Calculated properties

Q: What does r2SCAN+rVV10 give for monolayer In2Se2Te in the α-In2Se3 structure with atomic sequence Se–In–Te–In–Se from bottom to top (lowest structure found in 1×1 supercell search, polar lattice, SG C2) (remark: not checked against measurements; only roughly relaxed, and may have returned to the polar or another known form)?
A: The energy relative to the polar form is -52.00 meV per 5-atom cell, the magnitude of the electrostatic potential step across it is 0.03 V and the thickness between its outer atomic planes is 6.70 Å.

Q: What does r2SCAN+rVV10 give for an α-In2Se3-type monolayer of GaInS3 (S-Ga-S-In-S from the bottom) (the polar form is the one with its fourfold metal below, in a form that is polar, but stacked as AbBaC, on the polar form's lattice) (remark: not checked against measurements)?
A: The energy relative to the polar form is 3.18 meV per 5-atom cell.

Q: What does DFT (r2SCAN) give for an α-In2Se3-type monolayer of Ga2Te3 (in a form that is polar, but stacked as AbBaC, on the polar form's lattice) (remark: not checked against measurements; the gap closes away from the polar form, so it's sensitive to the k-mesh; the polar form is unstable)?
A: The energy relative to the polar form is 12.03 meV per 5-atom cell.

Q: What does r2SCAN+rVV10 give for an α-In2Se3-type In2S2Se monolayer ordered S-In-S-In-Se upward (polar AbBaC arrangement on the lattice of the polar form, which has its tetrahedrally coordinated metal below) (remark: not checked against measurements)?
A: The energy relative to the polar form is 5.47 meV per 5-atom cell.

Task: estimate the DFT-PBEsol result for α-In2Se3-type monolayer Al2SeTe2 (Se-Al-Te-Al-Te, bottom to top) (the polar form is the one with its fourfold metal below, in a form with sixfold metals and the middle anion off-centre, on its own relaxed lattice) (remark: not checked against measurements; rough, as the gap is nearly or fully closed; the gap closes away from the polar form, so it's sensitive to the k-mesh).
Answer: energy relative to the polar form -26.51 meV per 5-atom cell

Q: What does r2SCAN+rVV10 give for 2D α-In2Se3-like AlInSeTe2 with the bottom-to-top atomic sequence Te-Al-Se-In-Te (the polar form is the one with its fourfold metal below, lowest form kept from a search in a 1×1 cell, on the polar form's lattice, space group P3m1) (remark: not checked against measurements; only roughly relaxed, and may have returned to the polar or another known form)?
A: The energy relative to the polar form is 10.00 meV per 5-atom cell, the magnitude of the electrostatic potential step across it is 1.13 V and the thickness between its outer atomic planes is 6.70 Å.

Q: What does DFT-PBEsol give for an α-In2Se3-type monolayer of AlGaSSe2 (Se-Al-S-Ga-Se from the bottom) (the polar form is the one with its fourfold metal below, in the reversed form with its fourfold metal above, on the polar form's lattice) (remark: not checked against measurements)?
A: The energy relative to the polar form is -375.90 meV per 5-atom cell and the electrostatic potential step (vacuum above minus below) is 1.830 V.

Task: estimate the r2SCAN+rVV10 result for monolayer Al2SSe2 in the α-In2Se3 structure with atomic sequence Se–Al–S–Al–Se from bottom to top (in a form that is polar, but stacked as AbBaC, on the polar form's lattice) (remark: not checked against measurements).
Answer: energy relative to the polar form 7.77 meV per 5-atom cell

Q: What does r2SCAN+rVV10 give for an α-In2Se3-type monolayer of Ga2S2Se (S-Ga-S-Ga-Se from the bottom) (the polar form is the one with its fourfold metal below, lowest form kept from a search in a 1×1 cell, on the polar form's lattice, space group Cm) (remark: not checked against measurements; only roughly relaxed, and may have returned to the polar or another known form)?
A: The energy relative to the polar form is 0.00 meV per 5-atom cell, the magnitude of the electrostatic potential step across it is 1.29 V and the thickness between its outer atomic planes is 6.00 Å.

Q: What does DFT (LDA) give for the In2Se3 monolayer (α-In2Se3 type) (at -2% biaxial strain, in a form with sixfold metals and the middle anion off-centre, on the polar form's lattice) (remark: not checked against measurements)?
A: The energy relative to the polar form is -70.19 meV per 5-atom cell.

Q: What does DFT (LDA) give for single-layer Al2O3 with an α-In2Se3-type structure (in a form with sixfold metals and the middle anion centred (AbCaB), on its own relaxed lattice) (remark: not checked against measurements)?
A: The energy relative to the polar form is -136.74 meV per 5-atom cell.

Q: What does r2SCAN+rVV10 give for 2D α-In2Se3-like GaInSSe2 with the bottom-to-top atomic sequence Se-Ga-S-In-Se (the polar form is the one with its fourfold metal below, lowest form kept from a search in a 1×1 cell, on the polar form's lattice, space group P3m1) (remark: not checked against measurements; only roughly relaxed, and may have returned to the polar or another known form)?
A: The energy relative to the polar form is 9.00 meV per 5-atom cell, the magnitude of the electrostatic potential step across it is 1.52 V and the thickness between its outer atomic planes is 6.28 Å.

Task: estimate the DFT-PBEsol result for monolayer α-In2Se3-type AlGaTe3 whose planes run Te, Al, Te, Ga, Te from the bottom (the polar form is the one with its fourfold metal below, in a form with sixfold metals and the middle anion off-centre, on the polar form's lattice) (remark: not checked against measurements; rough, as the gap is nearly or fully closed; the gap closes away from the polar form, so it's sensitive to the k-mesh; the polar form is unstable).
Answer: energy relative to the polar form -107.77 meV per 5-atom cell